Computed values

Compound	Case	Method	Result
the 180° domain wall on (100) in tetragonal Pb0.833Sr0.167TiO3	one random arrangement of 180 sites	r2SCAN+rVV10	mean Pb bond length in the bulk-like region of a domain 2.793 Å; mean Sr bond length in the bulk-like region of a domain 2.788 Å; mean Ti bond length in the bulk-like region of a domain 1.996 Å; Pb mean bond length (domain wall) 2.801 Å; Sr mean bond length (domain wall) 2.776 Å; Ti mean bond length (domain wall) 1.990 Å
180° DW on (100) in tetragonal PbTi0.833Hf0.167O3	single random configuration of 180 sites	r2SCAN+rVV10	mean Pb bond length in the bulk-like region of a domain 2.717 Å; mean Ti bond length in the bulk-like region of a domain 1.991 Å; mean Hf bond length in the bulk-like region of a domain 2.085 Å; Pb mean bond length (domain wall) 2.841 Å; Ti mean bond length (domain wall) 1.995 Å; Hf mean bond length (domain wall) 2.079 Å